crystal  space group  functional  remark  energy of formation [eV/atom]
GeNiSe2  P4/nmm, No. 129  HSE06  doubtful: it includes the strain energy of another functional's geometry  -0.06
Au2Co2HfZn2Zr  P-4m2, No. 115  WC  doubtful: it includes the strain energy of another functional's geometry  -0.28
PbHg5S2Te4  P3m1  SG4  -  -0.07
Li2SSe3Ta2  P3m1, No. 156  optB88-vdW  doubtful: it includes the strain energy of another functional's geometry  -1.13
PdFe5B2  Immm  MACE-MPA-0 (machine-learned potential)  -  -0.06
Al2FeMn  P4/mmm, No. 123  PBEsol  -  -0.30
Pb2Sn2MgCdTe6  C2  PBEsol  -  -0.38
Co3NiRh  Imm2, No. 44  r2SCAN  doubtful: it includes the strain energy of another functional's geometry  0.06
P6Sr  Pm-3m, No. 221  r2SCAN  -  0.49
AlIn3La12  P4/mmm, No. 123  PBEsol  -  -0.30
MoO2PSr  P4/mmm, No. 123  r2SCAN  -  -1.68
Mn3Fe4  I4/mmm  GAM  doubtful: it includes the strain energy of another functional's geometry  0.37
Ba2GaZn7  P-4m2, No. 115  PBEsol  -  -0.20
N6OP4  Pnnm, No. 58  HSE06  -  -0.61
VCo5Ga6  Immm  r2SCAN  -  -0.19
PbRhO3  P63/mmc  WC  -  -0.75